Computed values

Calculations on RbH2ICl8 (P-1) with r2SCAN+rVV10 yield a mh* (DOS) of 12 mₑ, a hole effective density of states (Nv) at room temperature of 9.9e+20 cm⁻³ and a valence-band separation Ev1 − Ev2 of 0.23 eV.